Pb6S2Se3Te (P-3m1, trigonal), neutral tellurium-on-sulfur antisite (Te_S), 48-atom cell, chemical potentials of the pure elements by MACE-MPA-0 (machine-learned potential) => ΔEf 0.43 eV
B2La4O5 (C2/m, monoclinic) by SevenNet-l3i5 (machine-learned potential) => Hill shear modulus 49.16 GPa, polycrystalline Young's modulus (Hill) 128.1 GPa, highest Γ-point phonon frequency of the simulation cell 1375 cm-1, Poisson's ratio (Hill) 0.302, isotropic aggregate VP 5.041 km/s, isotropic aggregate VS 2.683 km/s
CaH2O5SiZn (Cc, monoclinic), neutral silicon vacancy (V_Si), 40-atom supercell by DFT (r2SCAN) => net μ_spin per cell 2 Bohr magnetons, maximum local spin moment 0.716 Bohr magnetons
K2PbSeTe (P2_1/m, monoclinic) by DFT (r2SCAN) => calculated bandgap energy 1.36 eV